Simulation summary

We ran r2SCAN ΔSCF on an In atom (with a share of the trapped electrons; neighbours O at 2.11, 2.17, 2.21 and 2.54 Å; nearest metal Zn at 2.73 Å; 1.75 Å from the defect) at an O vacancy holding one H (charge -1; as H on metal; the missing O was bonded to 3 In and 1 Ga; nearest metals Zn at 1.4 Å, In at 1.8 Å, In at 2.3 Å, Ga at 3.0 Å and Ga at 3.5 Å) in a-InGaZnO4 at a low density of 5.53 g/cm³ (remark: not checked against measurements; a learned potential made the glass; metals trap two of the electrons, and in HSE06 such forms are almost never as stable as charge +1; includes a lasting rearrangement of the glass; without the cell's charged background, about 0.2 eV higher per unit of positive charge) and found that its core-level In 3d binding-energy shift (relative to its element's mean in the defect-free film) is -0.18 eV.